Computed values

Formula; Symmetry; System; measured; Functional; Remark; Formation energy [eV/atom]
orthorhombic Ag2 Hg1 Pd4 Zn1; Pmma; periodic 2/2 multilayer; -; SOGGA11; -; -0.23
tetragonal Al2 S1 Se2; I4₁md; -; -; DFT-r2SCAN; -; -1.05
orthorhombic B1 Cu1 S1 Se1; I2₁2₁2₁; periodic 1/1 multilayer; -; SevenNet-0+D3(BJ) (machine-learned potential); -; -0.30
ZrNbCN; Pmma; -; -; SevenNet-0 (machine-learned potential); -; -1.05
Cd2HfAlPd4; P4/nmm; 2 + 2 superlattice; -; vdW-DF2; doubtful: it includes the strain energy of another functional's geometry; -0.45
antiperovskite Sc₃InN; Pm3̄m; -; -; MACE-MPA-0 (machine-learned potential); -; -1.15
Ti5V; P-62m; -; -; TM; doubtful: it includes the strain energy of another functional's geometry; 0.08
ZnGeP2; R3m; -; ZnGeP2 (I-42d): formation enthalpy = -96.7 kJ/mol; BEEF-vdW; doubtful: it includes the strain energy of another functional's geometry; -0.13
tetragonal Al2 Mg1 Y3; P4/mmm; -; -; r2SCAN+SOC; -; -0.37
monoclinic Ge5 Pb1; P2₁/m; -; -; r2SCAN+SOC; doubtful: it includes the strain energy of another functional's geometry; 0.14
Hf2Zn; I4/mmm; -; -; DFT (LDA); -; -0.17
hexagonal Ag2 B1; P6₃/mmc; -; -; DFT-HSE06; doubtful: it includes the strain energy of another functional's geometry; 0.86
herzenbergite (SnS); -; -; formation enthalpy = -100 kJ/mol (298 K); DFT (LDA); doubtful: it includes the strain energy of another functional's geometry; -0.55
hexagonal Ge1 Ni1 V1; P6̄m2; -; -; DFT-r2SCAN; -; -0.26
tetragonal Au1 Cu1 Ga2 La1; P4/nmm; -; -; MS-B86bl; doubtful: it includes the strain energy of another functional's geometry; -0.63
tetragonal Au2 Cu1 Pd1 Pt2 Ti2; P4̄m2; periodic 1/1 multilayer; -; DFT (LDA); doubtful: it includes the strain energy of another functional's geometry; -0.56
tetragonal Cr1 Fe2 Ru1; I4̄m2; -; -; DFT (LDA); doubtful: it includes the strain energy of another functional's geometry; 0.04
Ru2Pt3; R-3m; -; -; MS1; doubtful: it includes the strain energy of another functional's geometry; -0.01
rhombohedral Ga1 Ir1 Ru1 Ti1; R3̄m; periodic 4/4 multilayer; -; DFT-PBEsol; -; -0.67
orthorhombic As1 Ba1 Li1; Cmcm; -; -; PET-MAD-S 1.6 (machine-learned potential); -; -1.00
BaLa2O2; I4/mmm; -; -; DFT-r2SCAN; -; -2.46
hexagonal Mg1 Mo1 N2; P6₃/mmc; -; -; PET-OMat-S (machine-learned potential); -; -0.95
trigonal Cu1 Ga2 Hf1 Ni3 Ti1; P3m1; periodic 2/2 multilayer; -; DFT-r2SCAN; -; -0.51
monoclinic Ba1 F2 Pb1 Sb2 Zn2; P2₁/m; periodic 2/2 multilayer; -; vdW-DF-C09; -; -1.43